* InGaZnO₄ in the amorphous phase, Zn atom (bonded to 5 O; 3.03 Å from the defect) at an O vacancy holding two H (charge +2; as one H on metal and a hydroxyl; the missing O was bonded to 3 In and 1 Zn; nearest metals Zn at 1.7 Å, In at 2.2 Å, In at 2.3 Å, In at 2.5 Å and Zn at 3.0 Å): HSE06 on r2SCAN geometries (remark: such values missed their lab check; a learned potential made the glass) electric quadrupole interaction constant C_Q(⁶⁷Zn) 21.7 MHz